Computed values

According to r2SCAN, Be2TiO4 (P2_12_12, orthorhombic) has a magnetic moment per atom of 0.00 μB per atom.